DFT results

CaZn2As2 (P-3m1), (10-12) surface | r²SCAN | γ_surf 0.67 J/m²